First-principles data

We ran BEEF-vdW on rev-vdW-DF2 geometries on an ordered monolayer of the carboxylic acid C7H6O2 (R-COOH → RCOO* + ½ H2, R = phenyl) on bare Ir(111) surface (2-molecule cell, 3.93 molecules/nm²) (remark: not checked against measurements) and found that its Φ_bare is 5.71 eV. We ran HSE06 on r2SCAN geometries on an In atom (bonded to 4 O; to 6 O without the defect; 2.64 Å from the defect) at an O vacancy (charge +2; the missing O was bonded to 3 In and 1 Zn; nearest metals Zn at 2.1 Å, In at 2.2 Å, In at 2.4 Å, In at 2.6 Å and In at 3.5 Å) in a-In–Ga–Zn–O with cation ratio In:Ga:Zn = 2:1:3 (remark: such values missed their lab check, which had only other elements; a learned potential made the glass; includes a lasting rearrangement of the glass) and found that its C_Q(¹¹⁵In) is -138 MHz. We ran DD-PBE0 on HSE06 geometries on a Ta atom occupying a Hf lattice site neighboring a La atom occupying a Hf lattice site (Ta_Hf–La_Hf) in m-HfO₂ (charge +1, spin 1/2, about C1 symmetry, nucleus: O with 2 Hf at 2.04 to 2.09 Å, 1 O at 2.09 Å and 1 La at 2.35 Å, with the most spin) and found that its isotropic hyperfine parameter a for ¹⁷O is -54.4 MHz, its ¹⁷O dipolar hyperfine coupling T (A∥ = a_iso + 2T) is -78.1 MHz, its electric quadrupole interaction constant eQV_zz/h of O-17 is -7.71 MHz and its spin density integrated over the atom's Voronoi cell is 0.469 electrons. When the reaction CH3* + H* → CH4(g) (recombinative desorption) at the two atoms of one dimer (Ga-CH3 and As-H) on otherwise clean GaAs(001)-c(4×4)α (middle dimer in its block, cell area 1.28 nm²) is calculated with rev-vdW-DF2//r2SCAN+rVV10 (remark: r2SCAN+rVV10 missed its lab check on barriers; the surface rearranged as it relaxed), the E_act is 1.39 eV and the ΔE‡_rev (adsorbed products) is 1.91 eV. When the etch step (*Si)Si(OH)3 + H2O(g) → *SiH + Si(OH)4(g) (H2O breaking the last Si-Si back bond; once the site has reacted with 2 H2O) on (110)-oriented silicon in which every top surface atom carries one H atom (computational cell spanning 1.25 nm² in the surface plane) is calculated with r2SCAN+rVV10 (remark: its k-points omit Γ, so the gap may be too wide), the calculated energy gap Eg of the thin slab with its surface states prior to the reaction is 2.07 eV and the calculated Eg of the thin slab at the TS, surface states included is 2.05 eV. When a Zn atom (bonded to 4 O at 1.86 to 2.01 Å) in a-In–Ga–Zn–O with cation ratio In:Ga:Zn = 1:1:2 (quenched structure 8, no defects) is calculated with r2SCAN with semicore states (remark: such values missed their lab check; a learned potential made the glass), the ⁶⁷Zn C_Q is -17.8 MHz. When the reaction Si-O + CH3OH → Si-OCH3 + H-O of one molecule with one Si-O bond in P2O5-SiO2 glass with an atomic ratio Si:P of 8:1 (model composition Si₃₂P₄O₇₄) (a single typical 1.62 Å bond between the attacked Si (bound to 4 O) and the leaving O (bound to 2 Si, bond angle 131°)) is calculated with transition-state theory on r2SCAN+rVV10 (remark: not checked against measurements; the glass is a bond-switching model; may be several orders of magnitude too high; no tunnelling or back reaction), the log10 of the rate constant in s⁻¹ from the pre-reaction complex at 25 °C is -21.5 and the log10 of the number of reactions per bond per second at 25 °C when equilibrated with the gas at 1 bar is -26.1. When the CH₃CH(CH₃)NC(CH₂)NCH(CH₃)CH₃ elimination step Cu(CH₃CH(CH₃)NC(CH₂)NCH(CH₃)CH₃)* ⟶ Cu* + CH₃CH(CH₃)NC(CH₂)NCH(CH₃)CH₃* on an η2-CuAl(001) slab with mixed Al/Cu termination (lattice axes b < c < a) is calculated with harmonic transition-state theory on RPBE//rev-vdW-DF2, the log10 of the forward rate coefficient in s⁻¹ at 200 °C is 2.4, the log10 of the forward rate coefficient in s⁻¹ at 300 °C is 4.3, the log10 of the forward rate coefficient in s⁻¹ at 400 °C is 5.6 and the log10 of the reverse rate constant in s⁻¹ at 300 °C, per site at unit coverages is 5.7. When the band of the rock of NH2 bonded to Si (the 3rd highest in wavenumber of 3 such; one mode per cell) at the reacting site after the step N-HfCl(NH2)2* + NH3 → N-Hf(NH2)3* + HCl (earlier: HfCl4 binds at N-H and loses Cl as HCl, then NH3 replaces the grafted group's Cl with NH2, releasing HCl (twice)) on (0001)-oriented β-Si₃N₄ with 6.0 NH₂ and 6.0 NH surface species per nm² (cell covering 1.5 square nanometres) is calculated with r2SCAN+rVV10 (remark: the product may have lower forms; less sure, as it couples to atoms that were held), the contrib. of named motion to band is 71 %. When the removal of one surface atom as H2O(g) on reconstructed hydroxylated hexagonal La₂O₃(0001) with OH groups after adsorption of 6.7 HCl/nm² (simulation cell with a 1.20 nm² cross-section parallel to the surface) is calculated with rev-vdW-DF2//r2SCAN+rVV10 (remark: not checked against measurements; a rebuilt layer, which a real surface needn't reach; an upper bound), the removal energy at the easiest site found, with any ligands taken from the surface is 1.65 eV. We ran r2SCAN on HSE06 geometries on a Sc atom occupying a Hf lattice site neighboring a Sc atom occupying a Hf lattice site (Sc_Hf–Sc_Hf) in ordered Hf₀.₅Zr₀.₅O₂ (Pc) (polar orthorhombic phase, Hf and Zr in alternate (001) planes, charge -1, spin 1/2, about C1 symmetry, nucleus: Sc with 7 O at 2.06 to 2.30 Å, part of the defect, 2.25 Å from the atom with the most spin) (remark: this charge is never the stable one) and found that its spin density integrated over the atom's Voronoi cell is -0.011 electrons. We ran rev-vdW-DF2//r2SCAN+rVV10 on the etch step (*O)SiF3 + HF(g) + NH3(g) → *OH + NH3(g) + SiF4(g) (HF breaking the last Si-O back bond, with NH3 as the proton's relay; once the site has reacted with 2 HF) on amorphous SiO₂ surface with 4.1 OH nm⁻² (initial Si site coordination: 3 F at 1.57/1.57/1.57 Å + 1 O at 1.59 Å, A_cell = 1.45 nm²) (remark: r2SCAN+rVV10 missed its lab check on barriers; a higher saddle may lie on the way; a lower path may exist; one patch of a glass that a learned potential made; one site of one small amorphous model; the saddle covers only a later part of the step; the saddle covers only part of the step; the saddle may be that of another motion; the surface is metastable, as it has a lower form) and found that its barrier for the reverse step, starting from the adsorbed products is 0.14 eV.